Simulation summary

Ga2O3 in the amorphous phase, O atom (bonded to 3 Ga at 1.81 to 2.19 Å), non-defective cell, melt-quench realization 6
functional: HSE06 on r²SCAN geometries
remark: such values missed their lab check; a learned potential made the glass
¹⁷O quadrupole coupling C_Q (eQV_zz/h): 5.76 MHz